First-principles data

Ni3Si (space group Pm-3m), Br trapped at a vacancy of Ni, Br next to 11 Ni and 1 Si, one Si atom moved from its own site to a site of Ni | DFT-r2SCAN | lowest of the three local vibrational mode energies of Br (host atoms fixed): 16 meV | intermediate ħω of the three localized Br modes in a rigid host lattice: 18 meV | highest vibrational mode energy ħω of Br (host atoms fixed): 21 meV
TiAlN₂ (titanium aluminum nitride) (space group I4₁/amd, #141), Br interstitial, non-ground-state site, Br occupying an N site and displacing that N, CN 3 Al / 3 Ti / 11 N, host N off lattice sites, d = 0.10 Å to nearest ideal N site | DFT-r2SCAN | lowest of the three local vibrational mode energies of Br (host atoms fixed): 28 meV | intermediate ħω of the three localized Br modes in a rigid host lattice: 32 meV | highest vibrational mode energy ħω of Br (host atoms fixed): 39 meV